Simulation summary

According to DFT (r2SCAN), interstitial Cu in monoclinic HfO2 (P21/c) (net spin 1 μB at charge 0 and 0 μB at charge -1) (remark: one charge is never the lowest (negative U); the host also self-traps holes; such energies were too low in their lab check) has a classical (Franck-Condon) emission energy for radiative hole capture at charge -1 of 2.93 eV.